Computed values

Compound  Space group  System  Method  Remark  Result  measured
wurtzite-structure Zn0.67Mg0.33O with 2.08% cation-site occupancy by titanium and 2.08% charge-compensating metal-site vacancies  -  fully relaxed Zn30Mg16TiO48 supercell, one special quasi-random structure  HSE06 on r2SCAN+rVV10 geometries  this method missed its lab check  calculated band-gap energy (counting any defect levels) 3.00 eV  -
amorphous 2:1:2 indium-gallium-zinc oxide  -  Ga atom (with a share of the trapped electrons; neighbours O at 1.86, 1.91 and 1.91 Å; nearest metal Ga at 2.57 Å; 1.65 Å from the defect) at an O vacancy (charge 0; the missing O was bonded to 2 Ga and 1 Zn; nearest metals Ga at 1.4 Å, Ga at 1.7 Å, Zn at 2.0 Å, Zn at 3.0 Å and In at 3.2 Å)  DFT-r2SCAN  a learned potential made the glass  gain ΔNs in sphere-integrated s-state occupation, referenced to the same atom in the defect-free system 0.06  -
amorphous 3:2:1 indium-gallium-zinc oxide  -  In atom (bonded to 5 O; 2.55 Å from the defect) at interstitial H (charge -1; as a hydroxyl; nearest metals In at 2.6 Å, In at 2.7 Å, In at 2.9 Å, In at 2.9 Å and Ga at 3.2 Å)  DFT-r2SCAN  not checked against measurements; a learned potential made the glass; it may ionize in a larger cell; metals trap two of the electrons, and in HSE06 such forms are almost never as stable as charge +1; without the cell's charged background, about 0.2 eV higher per unit of positive charge; with the core hole its sign may differ  In 1s XPS binding energy shift (initial-state approximation) referenced to the mean of all In sites in the defect-free film 0.26 eV; In 1s binding energy shift without final-state effects, relative to the same atom in the absence of the defect 0.04 eV  -
ZrO2:La (Pca2₁, 6.25% cation-site substitution, 1.56% of O sites vacant for charge balance)  -  ε_biax = +1%, (001) film, one Zr30La2O63 SQS, monodomain, axes: 1 long, 3 along P (P = 0 in fluorite)  DFT (LDA)  not checked against measurements  stiffness matrix element C11 331 GPa; stiffness matrix element C22 354 GPa; stiffness matrix element C33 336 GPa; stiffness matrix element C23 120 GPa; stiffness matrix element C13 110 GPa; stiffness matrix element C12 128 GPa  -
e + (SiH3)2O → H + SiH2(OSiH3)+ + 2e (dissociative ionization, gas phase)  -  -  CCSD(T)//ωB97X-D3(BJ)  not checked against measurements  thermochemical threshold Eth(0 K) 11.00 eV  -
niobium dioxide  I41/a, #88  -  r2SCAN+rVV10//rev-vdW-DF2  not checked against measurements  formation energy -2.84 eV atom⁻¹  NbO2 (I): formation enthalpy -794.96 kJ/mol (single crystal, 298.15 K, oxygen bomb calorimetry)
Ru(0001)-(1×1)-H with H in all fcc hollows  -  C atom (in C5H9N2, which has no bond to the surface; bonded to H and 2 N) of reacted 1,3-dimethylimidazol-2-ylidene (turned into C5H9N2 (with H from the slab, with no bond to the surface)), θ = 0.99 nm⁻²  r2SCAN on r2SCAN+rVV10 geometries  other products may be lower  ground-state partial charge on C from Bader analysis 1.06 e  -
clean W(110)  -  reaction SiMe2(C2H4CF3)(NMe2) → SiMe2(C2H4CF3)* + NMe2* (SiMe2(C2H4CF3)(NMe2) = (dimethylamino)dimethyl(3,3,3-trifluoropropyl)silane), in-plane cell area 1.13 nm²  r2SCAN+rVV10  not checked against measurements  annealed-surface reaction energy, separated reactants to adsorbed products -2.55 eV  -
amorphous 4:2:3 indium-gallium-zinc oxide  -  In atom (neighbours O at 2.12, 2.12, 2.15, 2.17 and 2.24 Å; nearest metal In at 2.98 Å; 2.57 Å from the defect) at an O vacancy (charge +1; the missing O was bonded to 3 In and 1 Zn; nearest metals Zn at 2.0 Å, In at 2.1 Å, In at 2.6 Å, In at 3.1 Å and Zn at 3.6 Å)  DFT-r2SCAN  not checked against measurements; a learned potential made the glass; it may ionize in a larger cell; this method's Ga and In couplings were 30 to 70% too small in two measured radicals; the isotropic part lacks core polarization; this form is never the stable one in HSE06  isotropic hyperfine parameter a for In-115 266 MHz; ¹¹⁵In hyperfine interaction along the principal axis of weakest coupling 260 MHz; ¹¹⁵In hyperfine coupling tensor principal component (intermediate in magnitude) 261 MHz; A_max(¹¹⁵In) (hyperfine principal value of largest magnitude) 277 MHz  -
HF on Ir(211)  -  -  r2SCAN+rVV10//rev-vdW-DF2  the same calculation in rev-vdW-DF2 missed its lab check on binding energies  adsorption free energy in the harmonic approximation at 200 °C and 10 Pa 0.55 eV; adsorption free energy in the harmonic approximation at 300 °C and 10 Pa 0.74 eV; adsorption free energy in the harmonic approximation at 400 °C and 10 Pa 0.93 eV  -
Co–Ag pair (neutral atoms, isolated)  -  lowest-energy state found, separate α and β spatial orbitals  scalar-relativistic r2SCAN  -  ⟨S²⟩(R = 0.7 Å) 0.00; ⟨S²⟩(R = 0.8 Å) 0.00; ⟨S²⟩(R = 0.9 Å) 0.00; ⟨S²⟩(R = 1 Å) 0.83; ⟨S²⟩(R = 1.1 Å) 1.41; ⟨S²⟩(R = 1.2 Å) 2.01  -
gas-phase dissociative ionization e⁻ + dioxane → C4H7O2⁺ (SMILES [CH]1COCCO1) + H + 2 e⁻  -  parent molecule: 1,4-dioxane  CCSD(T)//ωB97X-D3(BJ)  -  thermochemical threshold Eth(0 K) 10.55 eV  -